First-principles data

Compound; Space group; System; Functional; Result
MoNiO3; R-3, no. 148; (0001) plane strained biaxially by +1%; PBEsol; "density of states within about 0.2 eV of the Fermi level 0.397 states/eV per atom; spin polarisation near the Fermi level 26.37 %; largest spin moment on one atom 1.089 μB; energy relative to the unstrained cell 1.815 meV/atom; mean in-plane stress, positive in tension 2.833 GPa"
NiGe2 (nickel digermanide); Fm-3m, no. 225; in the NiSi2 lattice; rSCAN; "density of states within about 0.2 eV of the Fermi level 0.286 states/eV per atom; mean Fermi velocity 8.460 10⁵ m/s; largest spin moment on one atom 0.000 μB"